r2SCAN+rVV10 gives LaZnBi₂ in #139 an absorption cross section per unit volume of a small sphere in water from 400 to 700 nm of 11 μm²/μm³ and an absorption cross section per unit volume of a small sphere in water from 700 to 1350 nm of 4.5 μm²/μm³. r2SCAN predicts that Ca2YAu in P4mm has an absorption cross section per unit volume of a small sphere in water from 400 to 700 nm of 50 μm²/μm³ and an absorption cross section per unit volume of a small sphere in water from 700 to 1350 nm of 6.5 μm²/μm³. r2SCAN predicts that LuNiPb in #189 has an absorption cross section per unit volume of a small sphere in water from 400 to 700 nm of 12 μm²/μm³ and an absorption cross section per unit volume of a small sphere in water from 700 to 1350 nm of 3.1 μm²/μm³. r2SCAN predicts that PrCrGe₃ in #194 has an absorption cross section per unit volume of a small sphere in water from 400 to 700 nm of 9.8 μm²/μm³ and an absorption cross section per unit volume of a small sphere in water from 700 to 1350 nm of 3.3 μm²/μm³.